Calculated properties

strontium cadmium phosphide (SrCd2P2) (#164); HSE06 with spin-orbit coupling where it matters, at 300 K; m*_DOS,h (HSE06): 0.52 m₀